| formula | symmetry | method | mean Bader atomic volume of thorium [Å^3] | mean Bader atomic volume of boron [Å^3] | mean Bader atomic volume of carbon [Å^3] |
|---|---|---|---|---|---|
| Th$_{2}$B$_{2}$C$_{3}$ | Pnnm, #58 | r²SCAN | 19.5 | 5.7 | 15.2 |